Simulation summary

B3LYP-D4/C-PCM with no outer waters run on [TiF3(H2O)3]⁺ in aqueous solution, distorted octahedral, S = 0 finished: titanium–fluorine bond length = 1.780 Å, distance from Ti to the nearest coordinated water oxygen = 2.107 Å, largest Ti–O_w bond distance = 2.116 Å
RPBE//r2SCAN+rVV10 run on hydroxylated β-Ga2O3(010), with 5.8 terminal OH and 5.8 bridging OH per nm², etch step HBr(g) → Br (on 1 Ga) + H (on 1 OH) (HBr splitting its H-Br bond, starting over Ga and O), 1.37 nm² cell (remark: not checked against measurements) finished: E_ads of the reactant (negative if bound) = 0.20 eV, product energy relative to the separated reactants = -0.32 eV, energy of the same dissociation (from the separated reactants to its lowest product found, which may be bonded otherwise than in the equation) = -0.50 eV
ωB97M-V//ωB97X-D3(BJ) run on gas-phase ion-pair formation e⁻ + SnCl2(OMe) → SnCl(OMe)⁺ + Cl⁻ + e⁻ (remark: not checked against measurements) finished: thermochemical onset at 0 K = 7.50 eV
r2SCAN+rVV10 run on tetragonal (P42/nmc) phase of Hf0.5Zr0.5O2 doped with La on 6.25% of cation sites, with 1.56% of the O sites vacant for charge compensation, ε_xx = ε_yy = -2% referred to the polar phase's (001) plane, this phase's own lowest-energy orientation, one SQS realization, Hf15Zr15La2O63 (remark: not checked against measurements) finished: mean electronic dielectric constant = 4.91
r2SCAN run on HfO2 (space group P21/c, no. 14), cleavage fracture on (100) planes, baddeleyite polymorph, lattice parameters ordered a < b < c, monoclinic angle 100° (remark: this method missed its lab check; leaves out plastic flow and lattice trapping) finished: Griffith K_Ic for the least tough crack-front direction = 1.07 MPa m^0.5, Griffith K_Ic for the toughest crack-front direction = 1.15 MPa m^0.5
r2SCAN run on ordered Hf0.5Zr0.5O2 (space group Pc, no. 7), tungsten-for-hafnium substitution, ferroelectric orthorhombic phase with alternating (001) planes of Hf and Zr, q = +2 finished: ⟨q_Bader⟩ over 2 Zr atoms at 3.5 Å from the defect centre = 2.67 e, q_Bader(Hf) for one atom 3.5 Å from the defect center = 2.66 e, q_Bader(O) for one atom 3.6 Å from the defect center = -1.31 e, q_Bader(Zr) for one atom 3.7 Å from the defect center = 2.69 e, q_Bader(Hf) for one atom 3.8 Å from the defect center = 2.66 e
LAK run on InLa2Si2 (space group Pbam, no. 55), structure optimized with r2SCAN, axes chosen so that b > a > c finished: average Fermi velocity = 4.69 ×10⁵ m/s
r2SCAN run on TaSi2 (space group P6222), Au migration by the vacancy mechanism, on Ta's site, paired with a vacancy of Ta (remark: not checked against measurements) finished: E_b(solute–vacancy), with E_b > 0 for attraction = 0.29 eV
r2SCAN run on amorphous indium-zinc oxide (1:3 In:Zn), O atom (bonded to 4 Zn; to 5 Zn without the defect; 1.77 Å from the defect) at an O vacancy holding two H (charge +2; as one H on metal and a hydroxyl; the missing O was bonded to 2 In and 2 Zn; nearest metals Zn at 1.8 Å, Zn at 2.3 Å, In at 2.5 Å, In at 2.6 Å and Zn at 2.8 Å) (remark: not checked against measurements; a learned potential made the glass; without the cell's charged background, about 0.2 eV higher per unit of positive charge; with the core hole its sign may differ) finished: ΔE_B(O 1s, initial state) with respect to the pristine-film O average = 0.29 eV, O 1s binding energy shift without final-state effects, relative to the same atom in the absence of the defect = 0.18 eV
transition-state theory on optB88-vdW//r2SCAN+rVV10 run on bare Ru(0001), reaction Ru(EtCp)(dmpd) → C14H19Ru* + H* (by C-H scission; Ru(EtCp)(dmpd) = (2,4-dimethylpentadienyl)(ethylcyclopentadienyl)ruthenium) at a full inhibitor layer of (dimethylamino)trimethylsilane (bound by SiMe3(NMe2) → SiC5H14N* + ½ H2; 1.9 per nm²), less one molecule per cell,, 1.57 nm² cell, gas at 10 Pa (remark: not checked against measurements; an unconfirmed saddle; with estimated vibrations) finished: lg(r_net / s⁻¹) per site, competing pathways excluded, T = 150 °C = 4.2, lg(r_net / s⁻¹) per site, competing pathways excluded, T = 250 °C = 4.1, lg(r_net / s⁻¹) per site, competing pathways excluded, T = 350 °C = 4.1
scalar-relativistic ωB97M-V run on single gas-phase pair of neutral K and Ag atoms, lowest electronic state obtained, classical binary collision, repulsive part of the potential only, energy in the centre-of-mass frame (remark: not checked against measurements) finished: MTCS at 100 eV = 4.09 Å², MTCS at 300 eV = 2.48 Å², MTCS at 1000 eV = 1.35 Å², MTCS at 3000 eV = 0.666 Å²
optB88-vdW//rev-vdW-DF2 run on SiBr2 adsorbed on C49 TiSi2(021) with Si termination (a < c < b setting) (remark: the same calculation in rev-vdW-DF2 missed its lab check on binding energies; some starts fell apart, so it may be short-lived) finished: ΔG of adsorption at 200 °C and a pressure of 10 Pa, harmonic adsorbate model = -0.79 eV, ΔG of adsorption at 300 °C and a pressure of 10 Pa, harmonic adsorbate model = -0.52 eV, ΔG of adsorption at 400 °C and a pressure of 10 Pa, harmonic adsorbate model = -0.26 eV
r2SCAN run on SnZrNi2 (space group Fm-3m, no. 225), DFT-r2SCAN optimised crystal structure finished: average Fermi velocity = 4.46 ×10⁵ m/s
r2SCAN+rVV10 run on AlN constrained to the flat-layered hexagonal structure with Sc (33.3% of total cations) segregated to every second cation layer along [0001], no applied stress or strain, modeled with an Al32Sc16N48 cell finished: crystal volume per cation-sublattice site = 21.92 Å3, c/a ratio = 1.245
PBEsol with a finer k-mesh on r2SCAN+rVV10 geometries run on a shorted capacitor of tetragonal (P4mm) BaTiO3 (001) between Pt(001) electrodes, 17 cation planes thick, ending in TiO2, at -1% biaxial strain, fcc Pt strained to fit the film, abrupt single-domain model (remark: the same calculation in HSE06 missed its lab check; sensitive to the k-mesh; carriers spilled into the film in r2SCAN+rVV10, so barriers and fields reflect a pinned band edge, not the interface) finished: electron Schottky barrier height with polarization pointing away from the interface = 0.37 eV, n-type SBH (polarization into the interface) = -0.20 eV, hole SBH at the interface on the tail side of the polarization vector = 1.46 eV, φ_Bp at the interface where P points from the film into the electrode = 2.03 eV
r2SCAN run on interstitial Mo in amorphous HfAl2O5, in the +5 charge state, mean over the most stable site of each cell (remark: this method missed its lab check; a learned potential made the glass) finished: separation of the molybdenum atom from its closest neighbor = 1.85 Å